Within r2SCAN with HSE06 band edges, Eu on Pb's site in Pb5ZrTi4O15 [Cmm2] (site 4e at 0 0.2 -0.01) is found to have a spectral width of the emission at T = 300 K (h⁺ capture, initial q = 0) of 0.45 eV.